Computed values

Calculations on Au3Ba2Ga3SrZn6 (space group Fmm2, #42) with MACE-MPA-0 (machine-learned potential) (remark: doubtful) yield an energy of mixing from BaAuZn2Ga and SrAuZn2Ga in the I4mm structure of 1.125 meV/atom.